Simulation summary

When Ag substituting for Al in AlN (aluminum nitride) (charge -1, spin 1/2, about C3v symmetry, nucleus: N with 3 Al at 1.86 to 1.87 Å and 1 Ag at 2.14 Å, with the most spin) is calculated with r²SCAN on HSE06 geometries, the ¹⁴N nuclear quadrupole coupling constant is 3.23 MHz and the Voronoi spin population of the atom is 0.347 electrons.
When Mg substituting for B neighboring B on the N site in h-BN (at the measured lattice, charge 0, spin 1/2, about C1 symmetry, nucleus: N with 3 B at 1.45 Å, 3.09 Å from the atom with the most spin) is calculated with r²SCAN on HSE06 geometries, the ¹⁴N nuclear quadrupole coupling constant is -0.03 MHz and the Voronoi spin population of the atom is 0.022 electrons.